Simulation summary

[GGA-PBEsol] BaNa2S2 (P-3m1), on the lattice of BaAg2S2: ε_s = 8.1
[PET-OMat-S (machine-learned potential)] HfEr (P-6m2): G_H = 52.44 GPa, Young's modulus (Voigt–Reuss–Hill average) = 124.8 GPa, single-crystal elastic constant C11 = 130.8 GPa, single-crystal elastic constant C12 = 29.47 GPa, single-crystal elastic constant C13 = 33.51 GPa, single-crystal elastic constant C33 = 150.0 GPa